Within GGA-PBEsol, TlLaSTe [R3m] is found to have a hole mass (harmonic mean over directions) of 0.308 m_e, a shear modulus (Hill average) of 17.80 GPa, a Young's modulus (Hill average) of 45.59 GPa, an elastic constant C11 of 65.11 GPa and an elastic constant C12 of 22.36 GPa.
GaAl2NP2 [Cm] was studied in GGA-PBEsol, where its hole mass (harmonic mean over directions) equals 0.469 m_e, its shear modulus (Hill average) equals 59.80 GPa, its Young's modulus (Hill average) equals 151.8 GPa, its Poisson's ratio (Hill average) equals 0.269 and its Vickers hardness (empirical estimate) equals 9.030 GPa.
Within optB88-vdW, K2Li4BiAs [Pmm2] is found to have a hole mass (harmonic mean over directions) of 0.209 m_e and a highest zone-centre vibration of the computed cell of 415.1 cm⁻¹.
Within HSEsol, Sr2CuAgF8 [Fmmm] (remark: doubtful) is found to have a hole mass (harmonic mean over directions) of 2.269 m_e.
barium gallate [I41/a] was studied in EV93, where its hole mass (harmonic mean over directions) equals 1.086 m_e.
Within GGA-PBEsol, RbKZn2Sb2 [P-3m1] is found to have a hole mass (harmonic mean over directions) of 0.089 m_e, a shear modulus (Hill average) of 19.92 GPa, a Young's modulus (Hill average) of 48.60 GPa, an elastic constant C11 of 87.76 GPa and an elastic constant C12 of 27.40 GPa.
Within r²SCAN, Ba2ZrPbO6 [I4/m] (remark: doubtful) is found to have a hole mass (harmonic mean over directions) of 2.494 m_e.
Within GGA-PBEsol, Ca2AlIn3O8 [Pm] is found to have a hole mass (harmonic mean over directions) of 2.154 m_e, a shear modulus (Hill average) of 42.24 GPa, a Young's modulus (Hill average) of 113.7 GPa, a highest zone-centre vibration of the computed cell of 661.6 cm⁻¹, a Poisson's ratio (Hill average) of 0.346 and a longitudinal speed of sound in a polycrystal of 5.827 km/s.
Within rMS-RPBEl, LuAuOSe [Cmme] is found to have a hole mass (harmonic mean over directions) of 0.218 m_e.
Within GGA-PBEsol, CsLi2Bi [Pmmn] (remark: doubtful) is found to have a hole mass (harmonic mean over directions) of 0.207 m_e.
Within r2SCAN+D4, LaBiO4 [C2/c] (remark: doubtful) is found to have a hole mass (harmonic mean over directions) of 2.300 m_e.
Hg2SbI2 [P-1] was studied in rVV10, where its hole mass (harmonic mean over directions) equals 0.500 m_e, its shear modulus (Hill average) equals 6.97 GPa, its Young's modulus (Hill average) equals 18.53 GPa and its Poisson's ratio (Hill average) equals 0.330.
Within r²SCAN, BaMgTe2 [R3m] is found to have a hole mass (harmonic mean over directions) of 0.324 m_e.
MgCdHg2Se4 [Cm] was studied in r²SCAN, where its hole mass (harmonic mean over directions) equals 0.130 m_e.
In3GaSe4I4 [P1] was studied in r2SCAN+D3(BJ), where its hole mass (harmonic mean over directions) equals 0.609 m_e, its highest zone-centre vibration of the computed cell equals 253.9 cm⁻¹ and its energy of mixing from GaSeI and InSeI in the C2/m structure equals 3.021 meV/atom.
BaPdS2O6 [C2/c] was studied in vdW-DF3-opt2, where its hole mass (harmonic mean over directions) equals 1.961 m_e.